TASK predicts that Cd3In [Pm-3m] (remark: not checked against measurements; the lattice has imaginary phonons at 295 K in one or more functionals) has a Fermi surface area summed over both spins of 35.6 Å⁻², a mean Fermi velocity of 17.0 ×10⁵ m/s and a density of states at the Fermi level of 0.304 states/(eV atom). r2SCAN+rVV10//rev-vdW-DF2 gives a (101) slab of orthorhombic Ni2Si (dinickel silicide) [#62] (outer planes as cut: Ni/Ni/Si/Ni at depths of 0.0/0.9/1.1/1.4 Å, axes: 5.0 × 3.7 × 7.0 Å) (remark: not checked against measurements) a work function of 4.71 eV. As measured, Ni2Si (Pnma) has a work function of 4.94 eV. LAK gives Al on Hf's site in a stack of amorphous HfO2 and amorphous SiO2 between TiN(001) electrodes with 1.7 more O per nm² (11.1 Å from the electrode's outer plane at interface 1 (with the amorphous HfO2) and 1.1 Å from the boundary between the oxides, in the amorphous HfO2, at a site bonded to 6 O, 8.6×10¹³ per cm²) (remark: one site in one model) a charge state at the electrode's Fermi level of -1 e, a number of Bader electrons that the electrode gains from the defect of -0.42 and a Bader charge of the Al atom of 2.60 e. rev-vdW-DF2//r2SCAN+rVV10 predicts that the reaction Cu* + 2 Hhfac(g) → Cu(hfac)2(g) + H2(g) at the added Cu atom (originally bonded to 3 Cu) on Cu(111) with a single adatom (in-plane supercell area: 1.37 nm2) (remark: not checked against measurements) has an overall reaction energy per atom removed of 0.22 eV. r2SCAN predicts that an O atom (bonded to 2 In and 1 Zn at 1.89 to 2.14 Å) in amorphous In-Zn-O with In:Zn = 1:1 (sample 2, generated by quenching, no defect introduced) (remark: such values missed their lab check; a learned potential made the glass) has a quadrupole coupling C_Q of ¹⁷O of 6.35 MHz and a field-gradient asymmetry η of 0.34. PBE0-D3(BJ)//ωB97X-D3(BJ) predicts that the gas-phase dissociative electron attachment e⁻ + Ta(GeH3)Cl4 → Ta(GeH3)Cl3⁻ + Cl (remark: not checked against measurements) has a thermochemical threshold energy at 0 K of 1.83 eV. HSE06 predicts that a vacancy of Hf in monoclinic HfO2 [P21/c] (charge -1, spin 1/2, about C1 symmetry, nucleus: O with 3 Hf at 2.06 to 2.09 Å, 2.89 Å from the atom with the most spin) (remark: the state is in doubt) has a net p spin on the atom (in its PAW sphere) of 0.011 electrons. r2SCAN-D4//ωB97X-D3(BJ) gives the gas-phase ion-pair formation e⁻ + BMe → B⁺ + CH3⁻ + e⁻ (remark: not checked against measurements) a thermochemical threshold energy at 0 K of 12.62 eV. r2SCAN-D4//ωB97X-D3(BJ) gives the gas-phase ion-pair formation e⁻ + Ru(acac)(CO)2 → Ru(CO)2⁺ + acac⁻ + e⁻ (acac: acetylacetonato) (remark: not checked against measurements) a thermochemical threshold energy at 0 K of 9.33 eV. harmonic transition-state theory on optB88-vdW//rev-vdW-DF2 gives CH2CH* → CH2* + CH* on N/Ti-terminated TiN(100) (remark: the same calculation in rev-vdW-DF2 missed its lab check on barriers) a log10 of the forward rate constant in s⁻¹ (200 °C) of -11.1, a log10 of the forward rate constant in s⁻¹ (300 °C) of -7.1, a log10 of the forward rate constant in s⁻¹ (400 °C) of -4.2 and a log10 of the backward rate constant in s⁻¹ (300 °C, per site at unit coverages) of 9.4. r2SCAN+rVV10 predicts that Al,Y-codoped polar orthorhombic (Pca2_1) Hf0.5Zr0.5O2 with Al on 3.12% and Y on 3.12% of the cation sites and compensating vacancies on 1.56% of the O sites (σ = 0, one Hf15Zr15AlYO63 SQS supercell, coherent polarization reversal with polar/spacer layer exchange) (remark: not checked against measurements) has an energy of the reversed state relative to the start, with the dopants left in place of 22.0 meV per formula unit and a spontaneous polarization (half the charge switched along c) of 46.6 μC/cm². r2SCAN on r2SCAN+rVV10 geometries gives an N atom (bonded to 2 N) of gaseous 1,3-diisopropyltriazene (Htriaz) (molecule in isolation) a Bader charge of N (ground state) of -0.13 e and a Bader charge of N (with the core hole, counting its charge) of -0.43 e. B2GP-PLYP-D3(BJ)//ωB97X-D3(BJ) predicts that the gas-phase dissociative ionization e⁻ + Mo(allyl)(CO) → Mo(allyl) + CO⁺ + 2 e⁻ (remark: not checked against measurements; a ground state's spin is unsure; spin-contaminated) has a thermochemical threshold energy at 0 K of 15.81 eV. r2SCAN+rVV10//rev-vdW-DF2 gives CCHCHCHC adsorbed on Mo(110) (remark: the same calculation in rev-vdW-DF2 missed its lab check) a formation energy (against CH4(g) and H2(g)) of 4.17 eV. scalar-relativistic ωB97M-V gives a single gas-phase pair of neutral Na and Sc atoms (lowest state found, referenced to the free atoms) (remark: not checked against measurements) an interaction energy (2.6 Å apart) of 0.322 eV and an interaction energy (2.8 Å apart) of 0.035 eV. r2SCAN with HSE06 band edges predicts that an argon interstitial defect (Ar_i) in wurtzite gallium nitride [#186] (remark: the carriers may be the host's own; a lower state may be missing; such peaks were too low in GaN) has an emission peak if radiative (electron capture at charge +1) of 0.82 eV.